First-principles data

optB88-vdW run on trigonal Cu2HfP2 (space group P-3m1, #164), at 8 GPa finished: volume = 14.7 Å³/atom